Simulation summary

Compound; Space group; Case; Method; Remark; Result
amorphous In-Zn oxide (In:Zn = 1:2); -; "O atom (bonded to 2 In and 1 Zn; 2.43 Å from the defect) at interstitial H (charge -1; as H on metal; nearest metals Zn at 1.6 Å, Zn at 1.9 Å, In at 2.2 Å, Zn at 3.0 Å and In at 3.4 Å)"; r2SCAN; "such values missed their lab check; a learned potential made the glass; usually not the lowest form at this charge"; "¹⁷O NMR quadrupolar coupling parameter C_Q 4.67 MHz; asymmetry parameter η of the electric field gradient tensor 0.49"
α-Al₂O₃; R3̄c; nearest-neighbor C_Al–La_Al pair, charge 0, C1 symmetry, local vibrational mode: the 3rd highest of 3, mainly a stretch of O-C; RPBE at r2SCAN's lattice; its lab check passed, but had no case like this; harmonic frequency ω 925 cm^-1
amorphous gallium zinc oxide with an atomic Ga:Zn ratio of 5:1; -; nearest metal to an H on metal at an O vacancy holding two H (charge 0); r2SCAN; "such values missed their lab check; a learned potential made the glass; some sites include a lasting rearrangement of the glass"; ⁷¹Ga mean absolute C_Q over 6 sites bonded to 4 O and 1 H 19.2 MHz
Cl_O in a-In₂O₃; -; mean over sites; HISS; "a learned potential made the glass; not checked against measurements; the sites that gave a value needn't be typical; some of the neutral vacancies are shallow in r2SCAN, and may ionise in a larger cell"; Fermi level, counted upwards from the conduction band minimum, at which the ion takes two electrons and parts into a neutral O vacancy and a distant ion (charge +1) 0.38 eV
a-Ta₂O₅ functionalized with OH at 4.7 groups/nm²; -; "C atom (bonded to H and 2 C; one of 5 alike) of intact adsorbed aniline, coverage 0.79 per nm²"; r2SCAN ΔSCF on r2SCAN+rVV10 geometries; "its lab check passed, but had no case like this; one small patch, and a learned potential made the glass; the surface is metastable, as it has a lower form"; C 1s binding energy (referenced to the vacuum level of the adsorbate-free surface, calibrated to one measured line) 289.48 eV
gaseous Ge(OAc)2; -; name: bis(acetato)germanium; G0W0@ωB97X-D3(BJ)//ωB97X-D3(BJ); not checked against measurements; "negative of the energy of occupied level 15 relative to vacuum, counted from the highest, degenerate levels grouped 24.5 eV; negative of the energy of occupied level 16 relative to vacuum, counted from the highest, degenerate levels grouped 30.4 eV; negative of the energy of occupied level 17 relative to vacuum, counted from the highest, degenerate levels grouped 33.6 eV"
beta-ZrF₄ (1̄11); -; reaction Zr(NMe2)3* + F* → Zr vacancy + ZrF(NMe2)3(g) at a top Zr atom (originally bonded to 6 F), 1.80 nm² cell; ωB97M-V//r2SCAN+rVV10; "not checked against measurements; a state may be metastable"; energy to desorb the etch product 2.77 eV
magnesium interstitial in amorphous WSi₂; -; relaxed from the largest voids, mean over sites; RPBE on r2SCAN geometries; "not checked against measurements; a learned potential made the glass"; formation energy in the Mg-rich limit (bulk Mg reference) 0.07 eV
(0001) Al₀.₂₅Ga₀.₇₅N capped with Al₂O₃; -; "O atom (bonded to 4 Al at 1.88 to 2.17 Å; 2.4 Å from the defect's centre; 3.2 Å into the amorphous Al2O3 from the interface at the N face (000-1) of Al0.25Ga0.75N) at an O vacancy (charge 0; 1.7 Å into the amorphous Al2O3 from the interface at the N face (000-1) of Al0.25Ga0.75N) in a stack"; r2SCAN ΔSCF on HSE06 geometries; "atoms' shifts narrowly missed their lab check; one small model of the interface; the glass has partly ordered; atoms move off their sites; a bond of the stack has broken"; O 1s XPS peak shift toward higher binding energy from the average position inside the amorphous Al₂O₃ before the defect is introduced 1.33 eV
a Se vacancy with added O near the interface of amorphous Al2O3 on monolayer WSe2; -; 1.6 Å into the monolayer WSe2 from interface 1; HSE06+D3(BJ); "one site in one model; includes a wider rearrangement of the stack; an unsure charge correction; not checked against measurements"; "O binding energy at fixed charge state q = -2 (free-atom reference, positive = bound) 7.13 eV; Eb relative to an isolated O atom (positive if bound), EF at the conduction-band minimum of monolayer WSe₂ 7.02 eV"
pre-reaction complex of the gas-phase protolysis InF₂I + HI → InFI₂ + HF; -; singlet; ωB97X-D3(BJ); -; "H-F bond distance (bond that forms during the reaction) 2.58 Å; Mayer bond order (MBO) of the H–F bond created during the reaction 0.00"
the product complex of the gas-phase ligand exchange GaHF2 + BH3 → GaH2F + BH2F; -; singlet; PW6B95-D3(BJ)//ωB97X-D3(BJ); not checked against measurements; H_rel (298 K, separated reactants as zero) -153.2 kJ mol⁻¹
RuTi; Pm-3m; Zr migration by the vacancy mechanism, on Ti's site, paired with a vacancy of Ti, rich limits set by the pure elements or spontaneous vacancies, ignoring other compounds; r2SCAN; "this method missed its lab check; an upper bound; diffusion in real samples may be far faster"; "Q with thermal equilibrium vacancies (Ru-rich limit) 4.62 eV; Q with thermal equilibrium vacancies (Ti-rich limit) 6.31 eV"
glassy InGaZnO₄; -; reaction Zn-O + H2 → Zn-H + H-O of one molecule with one Zn-O bond, at one 2.06 Å bond picked as typical, with the attacked Zn bonded to 5 O, and the leaving O to 2 Zn and 2 In at angles of 84°, 115° and 138° to the bond; rev-vdW-DF2 on r2SCAN+rVV10 geometries; "the same calculation in r2SCAN+rVV10 missed its lab check on reaction energies; a learned potential made the glass; other bonds change too; the search is unsure in glasses with a metal; reducing the cations instead may be far more favourable"; product-state energy with the free molecule plus empty glass as the zero of energy (negative = more stable) 1.28 eV
the reaction AlCl3* → AlCl2* + Cl* on Al/Rh-terminated RhAl(110) precovered with 15.8 Rh per nm²; -; 1.01 nm² cell; harmonic transition-state theory on rev-vdW-DF2; "this method missed its lab check on clean surfaces' barriers; may be too fast, as any rise to the separated fragments isn't counted"; common logarithm of the reaction probability per molecule striking the surface from the gas at 300 °C 0.0
clean β-Ga₂O₃ (010) surface; -; ordered monolayer of the sulfonic acid C4H10O3S (R-SO3H → RSO3* + H*, R = butyl, H* on a surface anion), 2.91 molecules per nm², 2 per cell; rev-vdW-DF2; -; "N_gauche in the tails 0 per cell; average number of bonds to the surface 1.5 per molecule; average O(molecule)–Ga(surface) bond distance 1.92 Å"